DFT results

Crystal	Case	Method	Remark	Reaction energy from isolated reactants to isolated products [eV]
a Si dangling bond (backed by two Si and one O) near the interface of HfSiO4 on Si(001)	0.6 Å into the Si from interface 2, the lower (001) face of Si against HfSiO4, total charge 0, reaction: Si• + HCl → Si-Cl + H	r²SCAN+rVV10	one path at one site in one model; an end point may not be fully relaxed; not checked against measurements	0.62